[LAK on r2SCAN geometries] amorphous In-Ga-Zn oxide (In:Ga:Zn = 2:1:1), Zn atom (bonded to 4 O; 3.01 Å from the defect) at interstitial H (charge -1; as H on metal; nearest metals In at 1.8 Å, In at 1.9 Å, Zn at 2.7 Å, Zn at 3.0 Å and In at 3.2 Å) (remark: such values missed their lab check; a learned potential made the glass; usually not the lowest form at this charge): nuclear quadrupole coupling constant C_Q of ⁶⁷Zn = 23.3 MHz
[HSE06 ΔSCF] Al2O3 on Ga-terminated GaAs(001), added Cl atom (bonded to 1 Ga at 2.22 Å; 0.5 Å into the amorphous Al2O3 from the interface) at a Ga dangling bond (backed by two As and one O) with added Cl (charge 0; 0.2 Å into the GaAs from the interface) in a stack (remark: atoms' shifts narrowly missed their lab check; one small model of the interface): Cl 2p3/2 line position on the binding-energy scale (GaAs VBM at zero, calibrated to one measured line) = 198.10 eV
[transition-state theory on ωB97M-V//r2SCAN+rVV10 with a CCSD(T) cluster correction] silanol-terminated SiO2(101) in the α-cristobalite structure, α_OH = 4.9 OH/nm² (single silanols only), reaction O-V(NMe2)3* + H2O → O-V(NMe2)2(OH)* + HNMe2 (co-reactant's ligand exchange; following O-H* + V(NMe2)4 → O-V(NMe2)3* + HNMe2; the grafted V is bonded to one O of the surface), surface cell area 1.63 nm² (remark: r2SCAN+rVV10 missed its lab check on barriers; the products lie above the transition state; the reference surface isn't in its lowest form; the reference surface relaxed to a lower form): log10 of the rate in s⁻¹ per unoccupied site for gas-phase reactant at 1 Torr crossing the barrier at 100 °C = 3.3, log10 of the rate in s⁻¹ per unoccupied site for gas-phase reactant at 1 Torr crossing the barrier at 200 °C = 2.8, log10 of the rate in s⁻¹ per unoccupied site for gas-phase reactant at 1 Torr crossing the barrier at 300 °C = 2.5, log10 of the rate in s⁻¹ per unoccupied site for gas-phase reactant at 1 Torr crossing the barrier at 400 °C = 2.3, common logarithm of the rate constant in s⁻¹ for the adsorbed reactant to cross the barrier at 100 °C = 8.2, common logarithm of the rate constant in s⁻¹ for the adsorbed reactant to cross the barrier at 200 °C = 9.0
[HSE06] 4H-SiC [P63mc], F substitutional on C next to a B substitutional on Si, 4H polytype, charge +1, spin 1/2, on the hexagonal site of Si and the quasi-cubic site of C, about C1 symmetry, nucleus: Si with 4 C at 1.88 to 1.89 Å, 2.89 Å from the atom with the most spin (remark: this charge is never the stable one; the isotropic part lacks core polarization): eigenvalue of A(²⁹Si) closest to zero = -29.1 MHz, middle principal silicon-29 HFC value by magnitude = -30.4 MHz, largest-magnitude principal value of the ²⁹Si hyperfine tensor = -34.9 MHz
[optB86b-vdW on r2SCAN geometries] Ni2Si [Pnma], Zr diffusion by exchange with a vacancy, Ni-site species + V_Ni pair, cell setting with b < a < c (remark: the same calculation in r2SCAN missed its lab check; an upper bound): activation energy of diffusion at a fixed vacancy concentration = 1.34 eV
[GGA-PBEsol] SnO2 [P42/mnm], rutile-type, [100] uniaxial tension, all other stress components relaxed (remark: the same calculation in r2SCAN missed its lab check; in r2SCAN an instability sets in before the peak): ideal tensile strength (ITS, first local maximum in true stress) = 24.4 GPa
[transition-state theory on RPBE with r2SCAN+rVV10's prefactor] Cr/Cu(100) (single adatom) (remark: the same calculation in r2SCAN+rVV10 missed its lab check on barriers): hopping rate per path in the easiest direction at 25 °C = 1.8e+06 s⁻¹, hopping rate per path in the easiest direction at 100 °C = 3.2e+07 s⁻¹, hopping rate per path in the easiest direction at 250 °C = 8.7e+08 s⁻¹, hopping rate per path in the easiest direction at 400 °C = 5.4e+09 s⁻¹
[r²SCAN] amorphous In-Ga-Zn-O (In:Ga:Zn = 2:1:3), O atom (bonded to 1 In and 2 Ga; 2.65 Å from the defect) at an O vacancy holding two H (charge +2; as one H on metal and a hydroxyl; the missing O was bonded to 1 Ga and 3 Zn; nearest metals Zn at 1.9 Å, Zn at 2.0 Å, Zn at 2.3 Å, Ga at 3.1 Å and Zn at 3.4 Å) (remark: such values missed their lab check; a learned potential made the glass): NQCC C_Q for ¹⁷O = 5.21 MHz, electric-field-gradient (EFG) asymmetry η = 0.50
[r²SCAN] HfSiO4 [I41/amd], interstitial Mn (remark: a lower state may be missing): number of unpaired electrons in the +4 charge state = 3, number of unpaired electrons in the +3 charge state = 4, number of unpaired electrons in the +2 charge state = 5, number of unpaired electrons in the +1 charge state = 4, number of unpaired electrons in the 0 charge state = 3, number of unpaired electrons in the -1 charge state = 2
[GGA-PBEsol] hydroxyl-terminated α-Al2O3(0001) (15.3 μ-OH/nm²), band of the O-H stretch of hydrogen-bonded OH bonded to two Al (the higher in wavenumber of 2 such; one mode per cell) at the reacting site after the step O-H* + O-HfCl3* → (O)2HfCl2* + HCl (earlier: HfCl4 binds at O-H and loses Cl as HCl), 1.4 nm² supercell (remark: not checked against measurements; the product may have lower forms; rough, from few k-points): in-plane IR intensity per cell (x + y) = 680 km/mol
[r2SCAN on HSE06 geometries] beta-Ga2O3 [C2/m], S substitutional on O next to a C substitutional on O, charge +1, spin 1/2, on the O site with 3 Ga at a mean 1.91 Å and the O site with 3 Ga at a mean 1.91 Å, about C1 symmetry, nucleus: C with 1 S at 1.75 Å and 2 Ga at 1.94 to 2.02 Å, part of the defect and with the most spin (remark: this charge is never the stable one): site spin magnetisation (Voronoi-cell integration) = 0.650 electrons
[r2SCAN molecular dynamics] bare W(100), one impact of a neutral 25 eV He atom, incident along the normal, on a line that passes 1.45 Å from W at the top and 1.35 Å from W 1.5 Å below the top, slab at 0 K, depths below the host's highest atom, negative above it (remark: the total energy wasn't well conserved; one trajectory, not a mean): slab KE at t = 0.4 fs = 0.00 eV, slab KE at t = 2.2 fs = 0.00 eV, slab KE at t = 4.1 fs = 0.00 eV, slab KE at t = 6 fs = 0.00 eV, slab KE at t = 8 fs = 0.00 eV, slab KE at t = 10 fs = 0.02 eV
[r²SCAN] amorphous In-Ga-Zn-O (In:Ga:Zn = 3:1:1), In atom (bonded to 6 O; to 5 O without the defect; 2.85 Å from the defect) at interstitial H (charge +1; as a hydroxyl; nearest metals Zn at 2.3 Å, Zn at 2.5 Å, In at 2.6 Å, In at 2.8 Å and In at 2.8 Å) (remark: such values missed their lab check, which had only other elements; a learned potential made the glass; includes a lasting rearrangement of the glass): ¹¹⁵In nuclear quadrupole coupling constant (C_Q) = 235 MHz, electric-field-gradient (EFG) asymmetry η = 0.46
[RPBE on r2SCAN geometries] added B atom in a-W64B20N16, relaxation started from the biggest holes in the network, averaged over sites (remark: not checked against measurements; a learned potential made the glass; the glass settled further at some sites): solution energy with respect to elemental bulk B = -0.24 eV
[GGA-PBEsol] Ir [Fm-3m], In solute substituting for Ir at the edge dislocation with Burgers vector 1/2⟨110⟩, 1/2⟨110⟩(111) slip system, dislocation line along ⟨112⟩, one defect every 9.4 Å along the dislocation: d_NN(In) at the dislocation core = 2.67 angstrom, Löwdin atomic charge of In at the dislocation core = -0.72 e, separation between the most favourable binding site and the centre of the dislocation core = 3.4 angstrom, excess Voronoi volume of its most stable site in the clean dislocation core = 8.3 %
[PBEsol on r2SCAN+rVV10 geometries] freestanding Hf0.5Zr0.5O2 membrane with (101) faces and 8 cation layers, derived from the polar oIII polymorph (Pca2_1), polar axis c, Hf and Zr in alternate planes, with 1 × (O replaced by N on the positive face and H⁺ added on the negative face) per 37 Å² cell (remark: not checked against measurements; the bare film is only metastable): energy change relative to the clean slab per surface charge pair added, with NH3 uptake and H2O release (negative if favourable) = 0.158 eV
[r²SCAN] non-crystalline In-Ga oxide of metal composition In:Ga = 2:1, O atom (bonded to 2 In and 1 Ga at 1.88 to 2.13 Å), defect-free, melt-quenched sample 8 (remark: such values missed their lab check; a learned potential made the glass): NQCC C_Q for ¹⁷O = -3.42 MHz, electric-field-gradient (EFG) asymmetry η = 0.87
[r²SCAN] Si2N2O [Cmc21], C substitutional on N next to a C substitutional on N, defect charge of +2 (remark: such values missed their lab check; the frozen core may make Si's shifts 10 to 20% too large): initial-state Si 2p BE shift vs. pristine bulk (one atom, 1.7 Å from defect center) = 1.41 eV, initial-state Si 2p BE shift vs. pristine bulk (one atom, 2.2 Å from defect center) = 0.95 eV, initial-state Si 2p BE shift vs. pristine bulk (one atom, 2.3 Å from defect center) = 0.96 eV, initial-state Si 2p BE shift vs. pristine bulk (one atom, 2.5 Å from defect center) = 1.50 eV, initial-state Si 2p BE shift vs. pristine bulk (one atom, 4.2 Å from defect center) = 2.18 eV, initial-state Si 2p BE shift vs. pristine bulk (one atom, 5.5 Å from defect center) = 1.44 eV
[r2SCAN ΔSCF on r2SCAN+rVV10 geometries] OH-terminated m-HfO2(001) (7.6 bridging OH nm⁻²), Hf atom (in Cl2HHfO; bonded to O and 2 Cl, and to 3 O of the surface) of the adsorbed product of the step O-HfCl3* + H2O → O-HfCl2(OH)* + HCl (earlier: HfCl4 binds at O-H and loses Cl as HCl), adsorbate coverage of 0.95 per nm² (remark: its lab check passed, but had no case like this; the product may have lower forms; less sure for a transition metal in a compound): Hf 4f7/2 CLS relative to the substrate component = 0.50 eV, Hf 4f7/2 XPS shift due to initial-state effects, measured from the substrate's own peak = 0.21 eV, final-state (screening) contribution to the Hf 4f7/2 binding energy shift from the substrate line = 0.29 eV
[CCSD(T)//ωB97X-D3(BJ)] gas-phase dissociative ionization e⁻ + AlCl2(NHtBu) → AlCl2 + NHtBu⁺ (rearranged) + 2 e⁻ (remark: not checked against measurements): thermodynamic threshold (T = 0 K) = 9.39 eV
[rev-vdW-DF2//r2SCAN+rVV10] otherwise hydrogen-terminated Ge(110) surface, reaction SiCl3* + H* → SiCl2* + HCl(g) (elimination from an adsorbed fragment; the group's Cl leaves with the other site's H) at two bonded surface atoms (Ge-SiCl3 and Ge-H), surface cell area 1.36 nm² (remark: not checked against measurements; a state with two lone dangling bonds may have a lower, spin-polarized form): activation energy E_a = 2.06 eV, energetic span δE, max(E_j − E_i) with state j after state i, desorption included = 2.14 eV
[r2SCAN with half a core hole] InGaZnO4 in a low-density amorphous state at 5.53 g/cm³, O atom (neighbours In at 2.01 Å (which has 5 O), In at 2.08 Å (5 O), In at 2.59 Å (6 O)), quenched, defect-free, sample ID 4, 1 eV broadening applied, energy calibrant: measured ZnO peak (remark: such values missed their lab check; a learned potential made the glass): E_onset (O K-edge, σ = 0.25 Mb) = 530.35 eV, O K-edge XAS centroid (528–548 eV) = 538.15 eV, energy position of peak 1 of 4 in the O K-edge X-ray absorption near-edge structure = 532.3 eV, O K-edge NEXAFS peak energy (2nd peak out of 4) = 535.7 eV, position of the 3rd of 4 oxygen K-edge X-ray absorption peaks = 539.0 eV, O K-edge NEXAFS peak position (4th of 4) = 545.4 eV
[TASK on r2SCAN geometries] GaN (P63mc) with As on 6.25% of the N sites (2.7×10²¹ cm⁻³), periodic array of neutral dopants, at the undoped r2SCAN lattice, no spin-orbit coupling (remark: not checked against measurements): free carriers per dopant in the host bands = 0.00
[r²SCAN] V2N [P-31m], Fe substitutional on N, most favorable crystallographically distinct site (remark: not checked against measurements): defect formation energy of dissolved Fe, chemical potentials set by bulk Fe and N2 = 5.98 eV